Task: estimate the r2SCAN+rVV10 result for H2 adsorbed on a full inhibitor layer of 3-hexyne (bound by hexyne → C6H9* + ½ H2; 3.2 per nm²) on clean (0001) facet of Ru (slab cell with a surface area of 1.57 nm²).
Answer: change in the cell's dipole moment on adsorption (positive if its positive end points outward) 0.00 e Å, change in work function on adsorption 0.00 eV, zero-point correction to the adsorption energy 0.02 eV and harmonic entropy of adsorption (250 °C, 1 bar) -52 J/(mol K)

Q: What does r2SCAN+rVV10 give for tetrakis(ethylmethylamido)hafnium adsorbed on dried amorphous SiO2, with strained, exposed Si and 1.4 free OH per nm² (1.45 nm² cell) (remark: one patch of a glass that a learned potential made; the slab has a lower form)?
A: The change in the cell's dipole moment on adsorption (positive if its positive end points outward) is 1.30 e Å, the zero-point correction to the adsorption energy is 0.24 eV and the harmonic entropy of adsorption (250 °C, 1 bar) is -309 J/(mol K).

Q: What does r2SCAN+rVV10 give for butanethiol adsorbed on β-Si₃N₄(0001) functionalized with Si-H (6.0 nm⁻²) and NH (6.0 nm⁻²) (slab cell with a surface area of 1.50 nm²)?
A: The change in the cell's dipole moment on adsorption (positive if its positive end points outward) is 0.21 e Å, the zero-point correction to the adsorption energy is 0.02 eV and the harmonic entropy of adsorption (250 °C, 1 bar) is -162 J/(mol K).

Task: estimate the r2SCAN+rVV10 result for RuO4 adsorbed on pristine amorphous HfO₂ (slab cell with a surface area of 1.19 nm²) (remark: one patch of a glass that a learned potential made).
Answer: change in the cell's dipole moment on adsorption (positive if its positive end points outward) -0.08 e Å, zero-point correction to the adsorption energy 0.03 eV and harmonic entropy of adsorption (250 °C, 1 bar) -174 J/(mol K)

Q: What does r2SCAN+rVV10 give for H2 adsorbed on amorphous Al2O3 with 7.2 OH per nm², carrying the product of MoCl5 → MoCl4* + Cl* (with one of the surface's O pulled off it and onto the Mo in the product's settled form, so that the unit has no bond to the surface) (1.11 nm² cell) (remark: one patch of a glass that a learned potential made; the precursor's own reaction is doubtful; the slab has a lower form)?
A: The change in the cell's dipole moment on adsorption (positive if its positive end points outward) is 0.01 e Å, the zero-point correction to the adsorption energy is 0.04 eV and the harmonic entropy of adsorption (250 °C, 1 bar) is -56 J/(mol K).

Task: estimate the r2SCAN+rVV10 result for isopropoxodimethylaluminium adsorbed on clean (110) facet of W (slab cell with a surface area of 1.13 nm²).
Answer: change in the cell's dipole moment on adsorption (positive if its positive end points outward) 0.53 e Å, change in work function on adsorption -0.86 eV, zero-point correction to the adsorption energy 0.00 eV and harmonic entropy of adsorption (250 °C, 1 bar) -227 J/(mol K)

Q: What does r2SCAN+rVV10 give for bis(cyclopentadienyl)ruthenium adsorbed on clean (001) surface of C54-type TiSi₂ (slab cell with a surface area of 1.57 nm²) (remark: includes a rearrangement of the surface; the adsorbed molecule has a nearly broken bond; the slab has a lower form)?
A: The change in the cell's dipole moment on adsorption (positive if its positive end points outward) is 0.24 e Å, the change in work function on adsorption is -0.30 eV, the zero-point correction to the adsorption energy is -0.05 eV and the harmonic entropy of adsorption (250 °C, 1 bar) is -169 J/(mol K).

Task: estimate the r2SCAN+rVV10 result for H2 adsorbed on a full inhibitor layer of 1,3-dimethylimidazol-2-ylidene (bound by IMe → C5H7N2* + ½ H2; 2.6 per nm²) on bare Mo(110) (1.54 nm² cell).
Answer: change in the cell's dipole moment on adsorption (positive if its positive end points outward) -0.01 e Å, change in work function on adsorption 0.01 eV, zero-point correction to the adsorption energy 0.05 eV and harmonic entropy of adsorption (250 °C, 1 bar) -72 J/(mol K)

Q: What does r2SCAN+rVV10 give for GeH4 adsorbed on Si0.5Ge0.5(100)-(2×1), with one H on each dimer atom (1.22 nm² cell) (remark: one random arrangement of the alloy)?
A: The change in the cell's dipole moment on adsorption (positive if its positive end points outward) is 0.01 e Å, the zero-point correction to the adsorption energy is 0.03 eV and the harmonic entropy of adsorption (250 °C, 1 bar) is -111 J/(mol K).

Q: What does r2SCAN+rVV10 give for HfI4 adsorbed on bare cubic TaN(100), distorted (1.54 nm² cell) (remark: the ideal slab's distortion is peculiar to this cell)?
A: The change in the cell's dipole moment on adsorption (positive if its positive end points outward) is -0.42 e Å, the change in work function on adsorption is 0.35 eV, the zero-point correction to the adsorption energy is 0.04 eV and the harmonic entropy of adsorption (250 °C, 1 bar) is -213 J/(mol K).

Task: estimate the r2SCAN+rVV10 result for tricarbonyl(trimethylenemethane)ruthenium adsorbed on clean (0001) facet of Co (slab cell with a surface area of 0.84 nm²) (remark: the adsorbed molecule has a nearly broken bond).
Answer: change in the cell's dipole moment on adsorption (positive if its positive end points outward) 0.17 e Å, change in work function on adsorption -0.37 eV, zero-point correction to the adsorption energy -0.13 eV and harmonic entropy of adsorption (250 °C, 1 bar) -204 J/(mol K)

Task: estimate the r2SCAN+rVV10 result for Hf(NO3)4 adsorbed on AlN(0001) slab in which three of every four top aluminum atoms carry NH₂ and the fourth carries NH₃ (slab cell with a surface area of 1.00 nm²) (remark: the adsorbed molecule has a nearly broken bond; the polar slab has an unscreened field).
Answer: change in the cell's dipole moment on adsorption (positive if its positive end points outward) -1.77 e Å, zero-point correction to the adsorption energy 0.12 eV and harmonic entropy of adsorption (250 °C, 1 bar) -230 J/(mol K)

Q: What does r2SCAN+rVV10 give for SiCl4 adsorbed on Si(110), with one H on each top Si atom (1.25 nm² cell)?
A: The change in the cell's dipole moment on adsorption (positive if its positive end points outward) is 0.03 e Å, the zero-point correction to the adsorption energy is 0.01 eV and the harmonic entropy of adsorption (250 °C, 1 bar) is -145 J/(mol K).

Q: What does r2SCAN+rVV10 give for H2 adsorbed on clean RuO₂(110) (slab cell with a surface area of 1.18 nm²) (remark: r2SCAN+rVV10's magnetism here may be an artefact)?
A: The change in the cell's dipole moment on adsorption (positive if its positive end points outward) is 0.11 e Å, the change in work function on adsorption is -0.15 eV, the zero-point correction to the adsorption energy is 0.15 eV and the harmonic entropy of adsorption (250 °C, 1 bar) is -116 J/(mol K).

Q: What does r2SCAN+rVV10 give for MoOF4 adsorbed on clean (111) facet of Pt (slab cell with a surface area of 1.07 nm²) (remark: its electronic state is in doubt)?
A: The change in the cell's dipole moment on adsorption (positive if its positive end points outward) is -0.10 e Å, the change in work function on adsorption is 0.17 eV, the zero-point correction to the adsorption energy is 0.00 eV and the harmonic entropy of adsorption (250 °C, 1 bar) is -152 J/(mol K).

Q: What does r2SCAN+rVV10 give for H2 adsorbed on a full inhibitor layer of (dimethylamino)trimethylsilane (bound by SiMe3(NMe2) + H* → SiC3H9* + C2H7N; 3.4 per nm²) on amorphous TiO₂ film surface with an areal OH density of 4.1/nm² (slab cell with a surface area of 1.46 nm²) (remark: one patch of a glass that a learned potential made)?
A: The change in the cell's dipole moment on adsorption (positive if its positive end points outward) is 0.00 e Å, the zero-point correction to the adsorption energy is 0.07 eV and the harmonic entropy of adsorption (250 °C, 1 bar) is -84 J/(mol K).